First-principles data

* outward migration of C at the δ-Ni2Si(100) surface with Ni termination, axes b < a < c, 1.9 C atoms/nm², from its most stable site 2.15 to 4.3 Å deep to that up to 2.15 Å deep: r²SCAN+rVV10 on rescaled rev-vdW-DF2 geometries (remark: not checked against measurements; the saddle leads to a state with a displaced host atom) overall barrier height excluding zero-point energy 0.70 eV
* cassiterite (tin dioxide), substitutional Pd impurity at the Sn site (Pd(Sn)), in its lowest form at each charge: HSE (remark: not checked against measurements) relaxation volume at charge +1, Fermi level at the top of the valence band -4.4 Å³, V_rel (q = +1, EF = CBM) 4.4 Å³
* TiN(111) with NH adsorbed at 100% of the lattice positions that the next N atoms would occupy, surface Ti atom (bonded to 5 N, and to N of the adsorbate; 1.1 Å below the adsorbate-free surface's top heavy atom; one of 2 alike) beside adsorbed atomic N, coverage 1.08 per nm²: PBEsol ΔSCF on r²SCAN+rVV10 geometries (remark: its lab check passed, but had no case like this; an idealized termination; a bond of the surface opens) XPS chemical shift of Ti 2p3/2 from the substrate component -0.07 eV
* elementary step CHNH2* + * → NH2* + CH* on Al-terminated Ni2Al3(10-11): RPBE//rev-vdW-DF2 activation energy (Ea) relative to the adsorbed reactant state 0.92 eV
* anatase titanium dioxide, substitutional Sc impurity at the Ti site (Sc(Ti)), charge 0, spin 1/2, about C2v symmetry: PBEsol on HSE06 geometries (remark: a lower, rearranged state exists) total net spin on oxygen atoms 1.06 electrons, total net spin on scandium atoms 0.00 electrons, total net spin on titanium atoms -0.06 electrons
* amorphous In-Ga-Zn-O (In:Ga:Zn = 5:1:3), O atom (bonded to 3 In; 2.94 Å from the defect) at an O vacancy with one H 2.5 Å away (charge -1; as H on metal; the missing O was bonded to 2 In, 1 Ga and 1 Zn; the metals nearest to the vacant site are In at 1.8 Å, In at 1.9 Å, In at 2.7 Å, In at 3.3 Å and Ga at 3.6 Å): LAK on r²SCAN geometries (remark: such values missed their lab check; a learned potential made the glass; it may ionize in a larger cell; metals trap two of the electrons, and in HSE06 such forms are almost never as stable as charge +1) ¹⁷O quadrupolar coupling constant C_Q 5.12 MHz
* substrate-free ZrO2 film with a thickness of 8 cation layers, cut parallel to the (101) plane of the polar Pca21 crystal, polar axis c, with 1 × (O replaced by 2 Cl) on each face per 37 Å² cell, faces named by its polarization as cut: r²SCAN+rVV10 (remark: not checked against measurements; the film left that phase as it relaxed, and what it became depends on the search; the bare film is only metastable) E(products) − E(reactants) per O replaced by 2 Cl when the clean slab reacts with HCl and liberates H2O -3.376 eV
* hydroxylated (111) surface of MgO with a bridging OH coverage of 13.1 nm⁻², C atom (in C5H7O2, which has no bond to the surface; bonded to H and 2 C) of reacted acetylacetone (enol) (split into C5H7O2 (with no bond to the surface) and H (on O)), coverage 1.09 per nm²: HSE06 ΔSCF on r²SCAN+rVV10 geometries (remark: other products may be lower) C 1s binding energy (referenced to the vacuum level of the adsorbate-free surface, calibrated to one measured line) 287.41 eV
* SiHCl2 on Si-terminated tetragonal MoSi2(112) with 1.8 C6H6 nm⁻² preadsorbed, 1.65 nm² cell: r²SCAN+rVV10//rev-vdW-DF2 (remark: the same calculation in rev-vdW-DF2 missed its lab check on clean surfaces; an adsorbed state may be short-lived; the clean surface's cell may differ in width) ΔΔE_ads vs. clean surface (positive = weaker binding) 0.07 eV
* glassy As2Se3, reaction Se-Se + HF → Se-F + H-Se of one molecule with one Se-Se bond, at one 2.35 Å bond picked for a low transition state, with the attacked Se bonded to 1 Se and 1 As, and the leaving Se to 1 Se and 1 As at an angle of 92° to the bond, in the product: r²SCAN+rVV10 (remark: a learned potential made the glass; the attacked bond doesn't fully break) net atomic charge on the attacked Se (Bader) 0.25 e, net Bader charge on the departing Se -0.04 e, atoms-in-molecules (AIM) net charge of the molecule's fluorine -0.67 e, net Bader charge on the transferring H -0.02 e
* the reaction CH3CH2I* → CH3CHI* + H* on Ru(0001) precovered with 4.9 I per nm², 1.02 nm² cell: RPBE//rev-vdW-DF2 (remark: not checked against measurements) ΔrE for separately adsorbed species 1.01 eV
* HfO2/GaN(0001) interface with a nearby nitrogen vacancy, 0.9 Å into the GaN from interface 2, the N face, (000-1), of GaN against HfO2, at a site bonded to 3 Ga + 1 Hf: HSE (remark: one site in one model) net spin moment of the cell at charge 0 1 Bohr magnetons, d_min(Ga–Ga) across the vacancy, q = 0 2.81 Å, Hirshfeld spin moment of the Ga atom carrying the most spin, charge state 0 0.20 Bohr magnetons
* a 5-layer stack of WS2 in AbA CaC AcA BaB AbA stacking, sites lettered from the bottom, anions in capitals: rev-vdW-DF2 (remark: not checked against measurements; this method probably binds layers somewhat too strongly) interlayer binding energy per interface 22.71 meV/Å²
* otherwise H-covered Si(110), reaction PH2* + H* → PH* + H2(g) (elimination from an adsorbed fragment; the group's H leaves with the other site's H) at two bonded surface atoms (Ge-PH2 and Ge-H), 1.25 nm² cell: r²SCAN+rVV10 (remark: not checked against measurements; the path's product lies well above the lowest) E(separated products) − E(initial state) 2.06 eV, reaction energy to the bound products, pre-desorption 2.02 eV, energy required to desorb the gaseous product 0.04 eV
* fluorinated α-Al2O3(0001), θ(F) = 15.3 nm⁻², reaction Al(OiPr)3* → Al vacancy + Al(OiPr)3(g) at a top Al atom (originally bonded to 3 O and 3 F), 1.37 nm² cell: HSE06-D3(BJ)//r²SCAN+rVV10 (remark: not checked against measurements; a state may be metastable) E_des of the etch product 3.47 eV
* Ta substituting on the Cu site at the (211) twin interface in the θ phase CuAl2, one solute atom per 0.74 nm²: GGA-PBEsol (remark: not checked against measurements; a lower, rearranged form isn't counted) segregation energy at the most stable site, relative to a substitutional site in bulk CuAl2 (negative = favorable segregation) -0.75 eV
* a-InGaZnO4 (6.9 OH/nm²), C atom (in C6H16HfN2; bonded to 3 H and N; one of 2 alike) of the adsorbed product of the step O-H* + O-Hf(NEtMe)3* → (O)2Hf(NEtMe)2* + HNEtMe (earlier: Hf(NEtMe)4 binds at O-H and loses NEtMe as HNEtMe), coverage 0.86 per nm²: PBEsol ΔSCF on r²SCAN+rVV10 geometries (remark: its lab check passed, but had no case like this; one small patch, and a learned potential made the glass; the surface is metastable, as it has a lower form; the product may have lower forms) C 1s binding energy (referenced to the vacuum level of the adsorbate-free surface, calibrated to one measured line) 290.73 eV
* clean m-HfO2(001), surface O atom (bonded to 2 Hf, and to C of the adsorbate; level with the adsorbate-free surface's top heavy atom) beside intact adsorbed C2H4, coverage 0.95 per nm²: PBEsol ΔSCF on r²SCAN+rVV10 geometries (remark: its lab check passed, but had no case like this; the surface is metastable, as it has a lower form; a bond of the surface opens) O 1s binding energy (referenced to the vacuum level of the adsorbate-free surface, calibrated to one measured line) 537.17 eV, XPS chemical shift of O 1s from the substrate component 0.99 eV
* amorphous In-Ga-Zn-O (In:Ga:Zn = 2:3:1), O atom (bonded to 2 In and 2 Ga; 3.30 Å from the defect) at interstitial H (charge -1; as a hydroxyl; nearest metals Zn at 2.4 Å, In at 2.5 Å, In at 2.5 Å, Ga at 2.7 Å and Ga at 2.7 Å): LAK on r²SCAN geometries (remark: such values missed their lab check; a learned potential made the glass; metals trap two of the electrons, and in HSE06 such forms are almost never as stable as charge +1) ¹⁷O quadrupolar coupling constant C_Q 2.33 MHz
* Si(100)-(2×1), with one Cl on each dimer atom, etch step (*Si)SiCl3 + F(g) → *Si• + SiCl3F(g) (F• breaking the last Si-Si back bond; once the site has reacted with 2 Cl2), 1.18 nm² cell: RPBE//r²SCAN+rVV10 (remark: not checked against measurements; includes the strain of a crowded layer) reaction energy from the separated reactants to the separated products -7.89 eV, energy change from the separated reactants to the products as adsorbed, desorption not included -7.70 eV, energy change on desorption of the gaseous product -0.19 eV
* hydroxylated hexagonal La2O3(0001), with 10.0 OH per nm², band of the O-H stretch of OH bonded to three La (the lower in wavenumber of 2 such; one mode per cell) at the reacting site before the step O-H* + MoO2Cl2 → O-MoO2Cl* + HCl, 1.2 nm² cell: r²SCAN+rVV10 (remark: such values missed their lab check in r2SCAN+rVV10; one of several forms of this termination) harmonic wavenumber 3765 cm-1, ν_anh (Morse estimate) 3577 cm-1, ν̃_harm with H replaced by ²H 2740 cm-1
* the gas-phase ligand exchange MoH(O)2Cl + BH3 → MoH2(O)2 + BH2Cl: ωB97X-D3(BJ) 298 K reaction entropy at 1 bar 6.3 J/(mol K), zero-point energy difference (products minus reactants) 0.9 kJ mol⁻¹
* bare Ni(111) slab, surface Ni atom (bonded to 9 Ni, and to C and Mo of the adsorbate; 0.1 Å above the adsorbate-free surface's top heavy atom; one of 2 alike) beside reacted Mo(CO)6 (split into C5MoO5 (on Ni) and CO (on Ni)), coverage 1.20 per nm²: r²SCAN on r²SCAN+rVV10 geometries (remark: other products may be lower) Ni Bader charge (ground state) 0.04 e, Bader charge on core-ionised Ni, counting the hole's positive charge 0.19 e, site-resolved Ni spin moment in the electronic ground state 0.74 Bohr magnetons, Ni local spin moment in the core-ionized state -0.03 Bohr magnetons, CLS_max − CLS_min for Ni 2p3/2 over like atoms (initial state) 0.11 eV
* Nb atom inserted into amorphous W64B20N16, relaxed from the largest voids, mean over sites: RPBE on r²SCAN geometries (remark: the same calculation in r2SCAN missed its lab check; a learned potential made the glass; single hops understate the barrier to diffusion) energy barrier of the most facile single hop 2.55 eV, solution energy at the easiest hop's saddle against bulk Nb 2.49 eV